Computed values

formula; case; method; result
first-order saddle point on the gas-phase protolysis pathway from ZrCl4 + PH3 to Zr(PH2)Cl3 + HCl; singlet path; ωB97X-D3(BJ); "Zr-Cl distance (breaking bond) 2.72 Å; Zr-Cl Mayer bond order (breaking bond) 0.45; H-P distance (breaking bond) 1.83 Å; H-P Mayer bond order (breaking bond) 0.34; Zr-P distance (forming bond) 2.64 Å; Zr-P Mayer bond order (forming bond) 0.82"
first-order saddle point on the gas-phase protolysis pathway from Zr(OH)3Cl + H2O to Zr(OH)4 + HCl; singlet path; ωB97X-D3(BJ); "Zr-Cl distance (breaking bond) 3.01 Å; Zr-Cl Mayer bond order (breaking bond) 0.28; H-O distance (breaking bond) 1.43 Å; H-O Mayer bond order (breaking bond) 0.20; Zr-O distance (forming bond) 2.05 Å; Zr-O Mayer bond order (forming bond) 0.67"